DFT results

Task: estimate the HSE06 result for the complex formed by a Sc substitutional on Zr and an Y substitutional on Zr in monoclinic ZrO2 (charge -1, spin 1/2, about C1 symmetry, nucleus: O with 2 Zr at 2.05 to 2.12 Å and 1 Sc at 2.08 Å, 2.8 Å from the atom with the most spin) (remark: this charge is never the stable one).
Answer: net p spin on the atom (in its PAW sphere) 0.038 electrons